According to r2SCAN, rutile MgF2 (T = 600 K) has a phonon thermal conductivity of 10 W/mK, a monoisotopic lattice thermal conductivity of 10 W/mK, a lattice thermal conductivity at a grain size of 100 nm of 8.9 W/mK, a lattice contribution to the thermal diffusivity of 2.8 mm²/s, a heat capacity at constant volume (Cv) of 3.60 MJ/(m³ K) and an anharmonic phonon linewidth as a percentage of phonon frequency (weighted by heat capacity) of 3.0.
At the r2SCAN level, SnSrTeO6 (P312, no. 149) shows a highest linear electro-optical (Pockels) coefficient of 0.12 pm/V, a max. electro-optic FOM (n³r) of 0.74 pm/V and a maximum electro-optic figure of merit n³r/ε (ε along the field) of 0.08 pm/V.
At the r2SCAN+U level, the strontium nickel fluoride SrNiF6 (R-3m, no. 166) (remark: has imaginary modes) shows a maximum imaginary frequency in the phonon spectrum (given as negative) of -47 cm⁻¹, a phonon cut-off frequency ν_max of 701 cm⁻¹ and a highest zone-centre LO frequency of 695 cm⁻¹.
At the r2SCAN level, x-Ca2SiO4 (P21/c, no. 14) shows a heat of formation of -3.3 eV atom⁻¹. As measured, Ca2SiO4 (β (larnite), P21/c) has a formation enthalpy of -3.339 eV/atom (298.15 K).
At the HSE06 + spin-orbit coupling level, electron carriers in Sn2In2CuAgS8 (Imm2, no. 44) shows a 300 K Seebeck coefficient when doped to 1e+18 carriers per cubic centimeter of -293 uV/K, a 300 K Seebeck coefficient when doped to 1e+19 carriers per cubic centimeter of -123 uV/K and a 300 K Seebeck coefficient when doped to 1e+20 carriers per cubic centimeter of -66 uV/K.
At the r2SCAN+U level, h-ScMnO3 (T = 600 K) shows a phonon thermal conductivity of 4.6 W/mK, a monoisotopic lattice thermal conductivity of 4.6 W/mK, a lattice thermal conductivity at a grain size of 100 nm of 3.8 W/mK, a lattice contribution to the thermal diffusivity of 1.3 mm²/s, a heat capacity at constant volume (Cv) of 3.48 MJ/(m³ K) and an anharmonic phonon linewidth as a percentage of phonon frequency (weighted by heat capacity) of 4.4.
According to r2SCAN+rVV10, CdCu2GeTe4 (I-42m, no. 121) has a r.m.s. amplitude of thermal vibration of Cu along the c-axis at T = 298 K of 0.140 Å, a r.m.s. amplitude of thermal vibration of Cu transverse to the c-axis at T = 298 K of 0.133 Å, a r.m.s. amplitude of thermal vibration of Cd along the c-axis at T = 298 K of 0.140 Å, a r.m.s. amplitude of thermal vibration of Cd transverse to the c-axis at T = 298 K of 0.134 Å, a r.m.s. amplitude of thermal vibration of Ge along the c-axis at T = 298 K of 0.100 Å and a r.m.s. amplitude of thermal vibration of Ge transverse to the c-axis at T = 298 K of 0.106 Å.
According to r2SCAN + spin-orbit coupling, electron carriers in HfGeO4 (I41/amd, no. 141) has a 900 K Seebeck coefficient when doped to 1e+18 carriers per cubic centimeter of -547 uV/K, a 900 K Seebeck coefficient when doped to 1e+19 carriers per cubic centimeter of -351 uV/K and a 900 K Seebeck coefficient when doped to 1e+20 carriers per cubic centimeter of -168 uV/K.
At the r2SCAN level, the strontium lanthanum bismuth oxide Sr2LaBiO6 (P21/c, no. 14) shows a distance between the nearest bismuth and oxygen atoms of 2.11 Å, a distance between the nearest lanthanum and oxygen atoms of 2.36 Å and a distance between the nearest strontium and oxygen atoms of 2.51 Å.
According to r2SCAN+rVV10, Mg2TeS (R3m) (at 600 K) has an a-axis κph within one 100 nm crystallite of 4.2 W/mK, a b-axis lattice thermal conductivity of a single 100 nm grain of 4.2 W/mK and a κL along c in a single 100 nm grain of 2.3 W/mK.
At the r2SCAN and HSE06 level, RuZnLaSrO6 (Pc, no. 7) (remark: signs depend on the cell's orientation) shows an e31 component of the piezoelectric stress tensor of -0.05 C m⁻², an e32 component of the piezoelectric stress tensor of 0.10 C m⁻², an e33 component of the piezoelectric stress tensor of 0.19 C m⁻² and an e35 component of the piezoelectric stress tensor of -0.07 C m⁻².
At the r2SCAN + spin-orbit coupling level, holes in Li2PtF6 (P42/mnm) (remark: The holes are so heavy that they may hop rather than move in bands, which the calculation assumes) shows a peak τ-scaled power factor σS²/τ at room temperature of 3.2 ×10¹⁰ W/(m K² s), a peak τ-scaled power factor σS²/τ at 600 K of 2.0 ×10¹⁰ W/(m K² s) and a peak τ-scaled power factor σS²/τ at 900 K of 1.4 ×10¹⁰ W/(m K² s).
According to r2SCAN+U, the nickel manganese oxide Ni2Mn3O8 (C2/m, no. 12) has an rms vibrational amplitude of Ni in the a direction at 298 K of 0.067 Å, an rms displacement of Ni along the b axis at 298 K of 0.060 Å, a r.m.s. amplitude of thermal vibration of Ni along the c-axis at T = 298 K of 0.071 Å, an rms vibrational amplitude of Mn in the a direction at 298 K of 0.063 Å, an rms displacement of Mn along the b axis at 298 K of 0.052 Å and a r.m.s. amplitude of thermal vibration of Mn along the c-axis at T = 298 K of 0.053 Å.
At the r2SCAN + spin-orbit coupling level, Bi2LuO4Cl (P4/mmm, no. 123) shows an intrinsic σ/τ at 900 K of 0.00028 ×10¹⁸ per Ω m s.
At the r2SCAN level, Cs2NaAuF6 (I4/mmm) shows a heat of formation of -2.3 eV atom⁻¹.
At the r2SCAN+U level, the magnesium vanadium fluoride MgVF4 (Cmmm, no. 65) shows an rms vibrational amplitude of magnesium along a single axis at T = 298 K of 0.081 Å, an rms vibrational amplitude of vanadium along a single axis at T = 298 K of 0.075 Å and an rms vibrational amplitude of fluorine along a single axis at T = 298 K of 0.101 Å.